Formula & Symmetry & System & Functional & Remark & Result \\
\hline
(110) Pd$_5$CuIn$_4$ surface & P4/mmm & 6.8-Å-thick slab & HSE06 & doubtful & N(E) within ~0.2 eV of E$_F$ 0.308 states/eV per atom \\
(001) Ni$_2$SnAs surface & Pmmn & 13.0-Å-thick slab & mBEEF & - & N(E) within ~0.2 eV of E$_F$ 0.573 states/eV per atom \\
(110) VMnFeCo surface & F-43m & 6.0-Å-thick slab & r²SCAN & doubtful & N(E) within ~0.2 eV of E$_F$ 0.516 states/eV per atom; spin polarization ratio near the Fermi energy -28.85 %; largest single-site spin moment (m$_{max}$) 3.594 Bohr magnetons \\
Y$_3$Pd$_2$ & P4/mbm & - & optB88-vdW & - & N(E) within ~0.2 eV of E$_F$ 0.914 states/eV per atom \\
(100) Y$_2$ScGe$_2$ surface & P4/mbm & 7.3-Å-thick slab & r²SCAN & - & N(E) within ~0.2 eV of E$_F$ 1.180 states/eV per atom \\
TiNb7 & I4/mmm & - & LDA & - & N(E) within ~0.2 eV of E$_F$ 1.681 states/eV per atom \\
MgNi2Ga & P4/mmm & (110) surface, 4.1 Å film & r²SCAN & doubtful & N(E) within ~0.2 eV of E$_F$ 0.792 states/eV per atom \\
BaRhCu$_2$ & R-3m & - & PBEsol & - & N(E) within ~0.2 eV of E$_F$ 0.524 states/eV per atom; average electron speed at the Fermi level 4.588 10⁵ m/s; shear modulus (VRH average) 25.25 GPa; E$_{Hill}$ 67.83 GPa; C$_{11}$ 172.8 GPa; C$_{12}$ 77.62 GPa \\
(110) Rh$_3$Pd surface & P4/mmm & 3.8-Å-thick slab & GAM & - & N(E) within ~0.2 eV of E$_F$ 2.500 states/eV per atom \\
(110) Pt$_3$Ag$_2$ surface & I4/mmm & 7.8-Å-thick slab & PBEsol & - & N(E) within ~0.2 eV of E$_F$ 0.899 states/eV per atom \\
(100) TiVW surface & P4/nmm & 7.7-Å-thick slab & PBEsol & - & N(E) within ~0.2 eV of E$_F$ 0.984 states/eV per atom \\
CrAl3 & - & (0001) film, about 9 Å thick & HSE12s & - & N(E) within ~0.2 eV of E$_F$ 0.273 states/eV per atom; spin polarization ratio near the Fermi energy -49.41 %; largest single-site spin moment (m$_{max}$) 3.805 Bohr magnetons \\
(110) IrCo$_2$Ga surface & F-43m & 8.2-Å-thick slab & HSE06 & - & N(E) within ~0.2 eV of E$_F$ 0.282 states/eV per atom; spin polarization ratio near the Fermi energy 0.22 %; largest single-site spin moment (m$_{max}$) 2.357 Bohr magnetons \\
Ir$_3$Sn$_4$ & - & thin (10-11)-oriented layer, thickness ≈ 7 Å, Si substituted for the outermost Sn & r²SCAN & doubtful & N(E) within ~0.2 eV of E$_F$ 0.367 states/eV per atom \\
Au$_2$Ag$_3$Zn$_6$ & - & thin (001)-oriented layer, thickness t ≈ 10 Å (ordered-cell indices) & PBEsol+D3(BJ) & doubtful & N(E) within ~0.2 eV of E$_F$ 0.301 states/eV per atom \\
Y2IrGa3 & P63/mmc & (10-10) surface, 14.1 Å film & PBEsol & - & N(E) within ~0.2 eV of E$_F$ 0.448 states/eV per atom \\
Sc$_4$TiSb$_5$ & - & thin (001)-oriented layer, thickness ≈ 14 Å, indexed as {100} in the underlying cubic cell, Zr substituted for the outermost Sc & LDA & - & N(E) within ~0.2 eV of E$_F$ 0.722 states/eV per atom \\
HfAgZn & P-6m2 & - & vdW-DF3-opt2 & - & N(E) within ~0.2 eV of E$_F$ 0.556 states/eV per atom; average electron speed at the Fermi level 5.027 10⁵ m/s \\
(110) TiRhCoSn surface & F-43m & 6.5-Å-thick slab & LDA & not the ground state & N(E) within ~0.2 eV of E$_F$ 0.638 states/eV per atom \\
(110) Pd$_4$CuAl$_3$ surface & P4/mmm & 10.7-Å-thick slab & r2SCAN+SOC & doubtful & N(E) within ~0.2 eV of E$_F$ 0.295 states/eV per atom \\
(101) Zr$_4$CoPd surface & P4/mcc & 6.2-Å-thick slab & SG4 & - & N(E) within ~0.2 eV of E$_F$ 1.180 states/eV per atom \\
SrScAs & P4/nmm & - & r²SCAN & - & N(E) within ~0.2 eV of E$_F$ 0.705 states/eV per atom \\
(0001) Mg$_4$PdAu$_2$ surface & R-3m & 7.3-Å-thick slab & HSEsol & doubtful & N(E) within ~0.2 eV of E$_F$ 0.354 states/eV per atom \\
Ti$_2$Pd$_3$ & Cmcm & - & r²SCAN & - & N(E) within ~0.2 eV of E$_F$ 0.707 states/eV per atom \\
MoFe$_4$ & I4/m & - & r²SCAN & doubtful & N(E) within ~0.2 eV of E$_F$ 0.529 states/eV per atom; spin polarization ratio near the Fermi energy 7.80 %; largest single-site spin moment (m$_{max}$) 2.575 Bohr magnetons \\
Ti3Co2Al & P4/mmm & (110) surface, 4.0 Å film & PBEsol & - & N(E) within ~0.2 eV of E$_F$ 1.101 states/eV per atom; largest single-site spin moment (m$_{max}$) 0.000 Bohr magnetons \\
Y$_3$Sb$_2$Se & P-3m1 & - & r²SCAN & - & N(E) within ~0.2 eV of E$_F$ 0.305 states/eV per atom \\
(110) NiAgAl$_2$ surface & P4/mmm & 8.2-Å-thick slab & PBEsol & doubtful & N(E) within ~0.2 eV of E$_F$ 0.450 states/eV per atom \\
(100) WCo$_2$Ni surface & I-4m2 & 7.1-Å-thick slab & HSE06 & - & N(E) within ~0.2 eV of E$_F$ 0.381 states/eV per atom; spin polarization ratio near the Fermi energy 57.67 %; largest single-site spin moment (m$_{max}$) 2.038 Bohr magnetons \\
WAlO4 & Cmmm & (100) surface, 12.7 Å film & r²SCAN & - & N(E) within ~0.2 eV of E$_F$ 0.113 states/eV per atom \\
CoPdSi & P4/nmm & - & WC & - & N(E) within ~0.2 eV of E$_F$ 0.730 states/eV per atom \\
Pd7Ag2 & P-31m & (10-11) surface, 10.6 Å film & HSE06 & - & N(E) within ~0.2 eV of E$_F$ 0.801 states/eV per atom \\